First-principles data

ZnIrMg in C2/m, neutral Ir antisite on the Mg site, 36-atom supercell, elemental reference states by HSE06 hybrid DFT (remark: doubtful: it includes the strain energy of another functional's geometry) → formation energy 1.89 eV
Al6PAs5 in C2, (100) surface, 17.9 Å film by HISS → electron affinity 4.25 eV
Zn₃La₅ in P4/mmm, Ga dopant on a Zn site (site 1 of 2), 1-in-12 replacement by r2SCAN meta-GGA (remark: doubtful) → substitution energy -0.56 eV
ZnSnPAs in I212121, Be substituting for Zn, 1 in 8 by HSE12 → calculated widest gap near the Fermi level 1.535 eV, calculated gap between filled and empty levels 1.535 eV
PbGe2Se3 in Cmcm by r2SCAN+rVV10 (remark: doubtful: the cell and its end members may not have kept one structure) → energy of mixing from PbSe and GeSe in the P63/mmc structure 21.73 meV/atom
Al₄AgPt₃Sr₂ in P4̄m2, neutral Al vacancy (site 2 of 3), 30-atom simulation cell by r2SCAN meta-GGA → density of states within about 0.4 eV of the Fermi level 0.481 states/eV per atom
VZrHfN₃ in Imm2, (0 1 0) surface plane, slab thickness = 8.9 Å by HSE06 hybrid DFT → calculated band gap 0.00 eV
ordered In₀.₆Ga₀.₄P in Imm2 by HSE06 hybrid DFT → calculated band gap 1.69 eV
Ga₄Cu₈Mn₂TiHf in I4/mmm by r2SCAN meta-GGA → net magnetic moment 0.53 μB/atom
CuMgAs in P3m1, (112̄0) surface plane, slab thickness = 6.2 Å by r2SCAN+D3(BJ)-ATM → electron affinity 4.11 eV
NbYSi in I4/mmm, (1 0 0) surface plane, slab thickness = 7.9 Å by DFT-LDA (remark: doubtful: it includes the strain energy of another functional's geometry) → surface energy 2.02 J/m2
Ni₂ZrSi₂ in P4/nmm, (1 0 0) surface plane, slab thickness = 7.6 Å by OFR2 → density of states within about 0.2 eV of the Fermi level 0.589 states/eV per atom
MoV₂TiO₁₀ in P4, neutral Cu at an interstitial site, 28-atom simulation cell by HSE06 hybrid DFT → calculated gap between filled and empty levels 0.000 eV
Pb₃SSe₂ in C2/c, Cl dopant on a S site, 1-in-6 replacement by r2SCAN meta-GGA (remark: doubtful) → substitution energy -0.27 eV
TiS₃ in P2₁/m, Re dopant on a Ti site, 1-in-8 replacement by r2SCAN+D3(BJ) (remark: doubtful) → net spin moment of the cell 1 μB
AgV₄Te₈ in F4̄3m by HSE06 hybrid DFT (remark: doubtful: it includes the strain energy of another functional's geometry) → formation energy -0.53 eV/atom
Mg5AgZn2 in Fmmm, neutral O interstitial, 32-atom cell, from the pure elements by MACE-MPA-0 (machine-learned potential) → formation energy -3.92 eV
wolframite-type VFeO₄ in P2/c, neutral vanadium antisite on the Fe site, 24-atom simulation cell by r2SCAN meta-GGA (remark: not the ground state) → mean outward shift of the defect site's first shell of neighbours -0.075 Å, largest shift of a host atom 0.149 Å
MnCs₃H₅ in I4/mcm, Ba dopant on a Cs site (8-fold site), 1-in-12 replacement by r2SCAN+rVV10 → net spin moment of the cell 19 μB, largest spin moment on one atom 3.660 μB
HfSeH₂ in R3̄m, two-dimensional (2D) nanosheet, 1 layer thick by r2SCAN+rVV10 → mean electron effective mass 0.96 m_e
BaRhTeO6 in P312, (11-20) surface, 5.2 Å film by r2SCAN meta-GGA → surface energy 1.03 J/m2
NiBa₂B₂O₆ in C2/m, (1 0 0) surface plane, slab thickness = 12.3 Å by r2SCAN meta-GGA → mean distance to the nearest neighbour 1.690 Å, distance between the film's outermost nuclei 12.19 Å, shortest distance between two atoms 1.349 Å
ordered Ge₀.₄Si₀.₆C, P dopant on a Si site (site 2 of 3) in a sheet, 1-in-12 replacement by r2SCAN meta-GGA (remark: doubtful) → work function 4.45 eV
B2NP in P-4m2 by BEEF-vdW → mean electron effective mass 0.35 m_e
Al₂CuCo₂ in R3̄m, neutral Al vacancy, 35-atom simulation cell by r2SCAN meta-GGA → mean outward shift of the defect site's first shell of neighbours -0.025 Å, largest shift of a host atom 0.056 Å
In2Ga2N3As in Cm, neutral F interstitial, 32-atom cell by DFT (PBEsol) → density of states within about 0.4 eV of the Fermi level 0.074 states/eV per atom
TiHf₂Se₆, two-dimensional (2D) nanosheet by HISS → ionization energy 6.28 eV
PtZr₂HfTe₈ in P3m1, Sb dopant on a Te site (site 3 of 8), 1-in-32 replacement by r2SCAN+D3(BJ) → substitution energy 1.42 eV
Sn₁₆Au₂PdAg in P2 by rMS-RPBEl (remark: doubtful: it includes the strain energy of another functional's geometry) → energy of mixing from PdAuSn8 and AgAuSn8 in the P2/c structure -0.364 meV/atom
NiRhRu₄ in P3m1 by DFT (PBEsol) → bulk modulus 314 GPa
SnGe5 in P63mc, neutral Ge vacancy (site 4 of 5), 48-atom cell by r2SCAN meta-GGA → calculated gap between filled and empty levels 0.000 eV
MgGeP2 in P-4m2, neutral Mg vacancy, 32-atom cell, from the pure elements by MS0 → formation energy 3.97 eV